DFT results

- OH-terminated α-cristobalite SiO₂(101) bearing 4.9 single Si–OH groups per square nanometer, adsorbed product of the step O-MoCl2(OH)2* + H2O → O-MoCl(OH)3* + HCl (earlier: MoCl5 binds at O-H and loses Cl as HCl, then H2O replaces the grafted group's Cl with OH, releasing HCl (twice)), adsorbate coverage of 0.61 per nm²: r²SCAN on r²SCAN+rVV10 geometries (remark: the product may have lower forms) adsorbate-induced VL shift vs. the surface before adsorption 0.38 eV